Simulation summary

Formula	System	Method	Remark	Result
reaction Al(MeCp)I2* → Al(MeCp)I* + I* on Al/Sc-terminated Al3Sc(111)	-	harmonic transition-state theory on optB88-vdW//rev-vdW-DF2	the same calculation in rev-vdW-DF2 missed its lab check on barriers; an adsorbate has partly split	log10 k_b (s⁻¹ per site, unit coverages) at 300 °C 10.8
the reaction SiBr* + H* → HBr* + Si* on Si-terminated C54-TiSi2(111)	-	harmonic transition-state theory on r2SCAN+rVV10//rev-vdW-DF2	the same calculation in rev-vdW-DF2 missed its lab check on barriers; the surface itself rearranges; only an estimate, as no saddle converged	log10 k_b (s⁻¹ per site, unit coverages) at 300 °C 8.9
reaction 2 NH2* → NH3* + NH* on Mo/N-terminated β-Mo2N(001)	-	harmonic transition-state theory on rev-vdW-DF2	this method missed its lab check on barriers; the program warned about an electronic state; the barrier may be too low, as DFT didn't follow the whole path	log10 k_b (s⁻¹ per site, unit coverages) at 300 °C 6.3
surface reaction H2O(ads) + O(ads) → 2 OH(ads) on Al/Co-terminated CoAl(110)	-	harmonic transition-state theory on rev-vdW-DF2	this method missed its lab check on barriers	log10 k_b (s⁻¹ per site, unit coverages) at 300 °C 9.9
H atom transfer from adsorbed CHNH2 to the Si-terminated (112) surface of tetragonal WSi2, leaving CHNH*	-	harmonic transition-state theory on rev-vdW-DF2	this method missed its lab check on barriers	log10 k_b (s⁻¹ per site, unit coverages) at 300 °C 3.3
the reaction Al(CH3O)I* → AlI* + CH3O* on Al-terminated Al3Ta(110)	-	harmonic transition-state theory on rev-vdW-DF2	this method missed its lab check on barriers; the surface itself rearranges; the saddle has no imaginary mode on a rigid slab	log10 k_b (s⁻¹ per site, unit coverages) at 300 °C 11.8
the reaction NO* → N* + O* on Si-terminated NiSi2(111)	-	harmonic transition-state theory on rev-vdW-DF2	this method missed its lab check on barriers	log10 k_b (s⁻¹ per site, unit coverages) at 300 °C -1.4
IrF dissociation step (IrF(a) → Ir(a) + F(a)) on Ir(111) with an existing silicon adlayer of 16.5 atoms/nm²	slab cell with a surface area of 1.03 nm²	harmonic transition-state theory on optB88-vdW//rev-vdW-DF2	the same calculation in rev-vdW-DF2 missed its lab check on clean surfaces' barriers; the surface itself rearranges; the layer has a lower arrangement that the search missed; the barrier may be far too high, as the path may not begin at the reactant's lowest pose; counts from the reactant's rearranged layer; the top may be too high, as its layer is in a higher form than the reactant's; the layer is metastable	log10 k_b (s⁻¹ per site, unit coverages) at 300 °C -6.5
the reaction SiI3N(C(CH3)(NCH(CH3)2))(CH(CH3)2)* → iPr-amd* + SiI3* on Ni/Si-terminated NiSi(111)	iPr-amd: N,N'-diisopropylacetamidinate	harmonic transition-state theory on rev-vdW-DF2	this method missed its lab check on barriers; only an estimate, as no saddle converged	log10 k_b (s⁻¹ per site, unit coverages) at 300 °C -9.6; log10 of the reactive sticking coefficient at 300 °C -1.2
splitting of CH2OH* into CH2* and OH* on the scandium/silicon-terminated (010) face of ScSi (c the shortest axis, b the longest)	-	harmonic transition-state theory on r2SCAN+rVV10//rev-vdW-DF2	the same calculation in rev-vdW-DF2 missed its lab check on barriers; the program warned about an electronic state	log10 k_b (s⁻¹ per site, unit coverages) at 300 °C -4.2
CHC(CH)N* dissociation to CHCCH* + N* over Si-precovered, Si-terminated CoSi2(111) (16.1 adatoms/nm²)	slab cell with a surface area of 1.12 nm²	harmonic transition-state theory on RPBE//rev-vdW-DF2	the surface itself rearranges; the products may have a lower form, or attract	log10 k_b (s⁻¹ per site, unit coverages) at 300 °C 2.0
reaction between adsorbed CpTiCl3 and adsorbed AlCl2 to form adsorbed CpTiCl2 and AlCl3 on γ-TiAl(110) with Al termination	-	harmonic transition-state theory on RPBE//rev-vdW-DF2	may include the slab's own magnetism; the program warned about an electronic state; the saddle is only one stage's, and another may be higher; DFT didn't follow the whole path	log10 k_b (s⁻¹ per site, unit coverages) at 300 °C 6.4
the reaction cyclo[CH(Si)CHCHCHCH]* → (Cp)* + Si* on Si-terminated tetragonal MoSi2(112)	-	harmonic transition-state theory on r2SCAN+rVV10//rev-vdW-DF2	the same calculation in rev-vdW-DF2 missed its lab check on barriers; the surface itself rearranges	log10 k_b (s⁻¹ per site, unit coverages) at 300 °C 9.4
reaction O2* → 2 O* on Ru(0001) precovered with 2.0 tmm per nm²	1.02 nm² cell, tmm: trimethylenemethane	harmonic transition-state theory on optB88-vdW//rev-vdW-DF2	the same calculation in rev-vdW-DF2 missed its lab check on clean surfaces' barriers; no saddle, as the path falls straight to the products	log10 k_b (s⁻¹ per site, unit coverages) at 300 °C -17.0
splitting of MoO(CH3)Cl3* into co-products MoOCl3* and CH3* on the (110) face of molybdenum	-	harmonic transition-state theory on r2SCAN+rVV10//rev-vdW-DF2	the same calculation in rev-vdW-DF2 missed its lab check on barriers; a lower path, on which other bonds change too, may exist; a reactant or product has no intact minimum	log10 k_b (s⁻¹ per site, unit coverages) at 300 °C -4.7
the reaction CHCCH* → CHC* + CH* on Si-terminated PtSi(011) (axes b < a < c)	-	harmonic transition-state theory on r2SCAN+rVV10//rev-vdW-DF2	the same calculation in rev-vdW-DF2 missed its lab check on barriers; the surface itself rearranges	log10 k_b (s⁻¹ per site, unit coverages) at 300 °C 1.4
reaction TiCp2* + H* → Ti(Cp)* + CpH* on Al-terminated Al3Ti(110)	-	harmonic transition-state theory on RPBE//rev-vdW-DF2	a lower path, on which other bonds change too, may exist; the barrier may be far too high, as the path may not begin at the reactant's lowest pose; the path may not begin at the reactant's pose; DFT didn't follow the whole path	log10 k_b (s⁻¹ per site, unit coverages) at 300 °C 0.9
splitting of Co(CH2CCH2)(CO)3* into co-products Co(CO)3* and CH2CCH2* on the (0001) face of cobalt	-	harmonic transition-state theory on r2SCAN+rVV10//rev-vdW-DF2	the same calculation in rev-vdW-DF2 missed its lab check on barriers; a ligand is bound by another atom than usual; the program warned about an electronic state; its magnetic state may differ from rev-vdW-DF2's	log10 k_b (s⁻¹ per site, unit coverages) at 300 °C 7.5
reaction Co(cyclo[CCHCHCHCH])* → Co* + cyclo[CCHCHCHCH]* on Co/Si-terminated CoSi(100) precovered with 15.4 Si per nm²	slab cell with a surface area of 1.17 nm²	harmonic transition-state theory on optB88-vdW//rev-vdW-DF2	the same calculation in rev-vdW-DF2 missed its lab check on clean surfaces' barriers; the surface itself rearranges; the layer rearranges into a higher form than its reference, and a lower one may exist; the barrier may be too high, as the path starts above the reactants' lowest state; the saddle has no imaginary mode on a rigid slab	log10 k_b (s⁻¹ per site, unit coverages) at 300 °C -7.6
the reaction Rh(C2H5)F5* → RhF5* + C2H5* on Al/Rh-terminated RhAl(110)	-	harmonic transition-state theory on RPBE//rev-vdW-DF2	no saddle, as the path falls straight to the products; a reactant or product has no intact minimum; further bonds break past the saddle	log10 k_b (s⁻¹ per site, unit coverages) at 300 °C -7.8
reaction Al(acac)(CH3)* → Al(acac)* + CH3* on Al-terminated θ-CuAl2(001)	acac: acetylacetonate	harmonic transition-state theory on r2SCAN+rVV10//rev-vdW-DF2	the same calculation in rev-vdW-DF2 missed its lab check on barriers; the surface itself rearranges	log10 k_b (s⁻¹ per site, unit coverages) at 300 °C 8.7
SiHI2* → SiI2* + H* on Cu(111)	-	harmonic transition-state theory on RPBE//rev-vdW-DF2	only an estimate, as no saddle converged; a reactant or product has no intact minimum	log10 k_b (s⁻¹ per site, unit coverages) at 300 °C 10.3
Si2H6(ads) → 2 SiH3(ads) on Rh(111) with 6.0 preadsorbed Cl atoms per nm²	slab cell with a surface area of 1.01 nm²	harmonic transition-state theory on rev-vdW-DF2	this method missed its lab check on clean surfaces' barriers; a bond is so stretched that an adsorbate may be little more than its pieces; an adsorbed state may be short-lived; the path may rise further; only an estimate, as no saddle converged; further bonds break past the saddle	log10 k_b (s⁻¹ per site, unit coverages) at 300 °C -15.5
the reaction CH2OH* → HCHO* + H* on Si-terminated NbSi2(10-12)	-	harmonic transition-state theory on optB88-vdW//rev-vdW-DF2	the same calculation in rev-vdW-DF2 missed its lab check on barriers; the surface itself rearranges	log10 k_b (s⁻¹ per site, unit coverages) at 300 °C 0.3
Al(CH3)Cl* → Al(CH3)* + Cl* on W(110)	-	harmonic transition-state theory on optB88-vdW//rev-vdW-DF2	the same calculation in rev-vdW-DF2 missed its lab check on barriers	log10 k_b (s⁻¹ per site, unit coverages) at 300 °C 9.3
the reaction SiHI* → SiI* + H* on Si-terminated IrSi(011) (axes b < a < c)	-	harmonic transition-state theory on RPBE//rev-vdW-DF2	an adsorbate has partly split; the saddle has no imaginary mode on a rigid slab	log10 k_b (s⁻¹ per site, unit coverages) at 300 °C 10.8
dissociation of adsorbed SiCl2I2 into adsorbed SiClI2 and an adsorbed Cl atom on Ni-terminated δ-Ni2Si(100) (axes b < a < c)	-	harmonic transition-state theory on r2SCAN+rVV10//rev-vdW-DF2	the same calculation in rev-vdW-DF2 missed its lab check on barriers; a bond is so stretched that an adsorbate may be little more than its pieces; the saddle is mainly another motion than the bond's breaking	log10 k_b (s⁻¹ per site, unit coverages) at 300 °C -5.0